First-principles data

1. monoclinic hafnium dioxide in P2_1/c, In(Hf)–Ta(Hf) pair, charge +1, spin 1/2, about C1 symmetry, nucleus: O with 3 Hf at 2.03 to 2.16 Å, 2.74 Å from the atom with the most spin: hybrid DFT (HSE06) p contribution to the site's PAW-sphere spin magnetisation 0.054 electrons
2. alpha-aluminium oxide in R-3c, Ir(Al) defect, charge -1, spin 1/2, about C1 symmetry, nucleus: O with 3 Al at 1.82 to 2.01 Å and 1 Ir at 2.08 Å, 2.08 Å from the atom with the most spin: hybrid DFT (HSE06) p contribution to the site's PAW-sphere spin magnetisation 0.004 electrons
3. wurtzite aluminum nitride, Be(Al)–Y(Al) pair, charge 0, spin 1/2, about C1 symmetry, nucleus: N with 4 Al at 1.85 to 1.90 Å, 2.83 Å from the atom with the most spin: hybrid DFT (HSE06) p contribution to the site's PAW-sphere spin magnetisation 0.019 electrons
4. ordered Hf0.5Zr0.5O2 in Pc, N(O)–Sc(Hf) pair, polar orthorhombic phase, Hf and Zr in alternate (001) planes, charge +3, spin 1/2, on the O site with 2 Hf and 1 Zr at a mean 2.11 Å, about C1 symmetry, nucleus: N with 2 O at 1.34 to 1.35 Å, 1 Sc at 2.29 Å and 1 Hf at 2.30 Å, part of the defect and with the most spin: hybrid DFT (HSE06) p contribution to the site's PAW-sphere spin magnetisation 0.411 electrons